| crystal | symmetry | functional | remark | energy relative to the P422 order [meV/atom] |
|---|---|---|---|---|
| Ta₈Ni₃Pt | I4/m | HSE | doubtful: it includes the strain energy of another functional's geometry | 8.228 |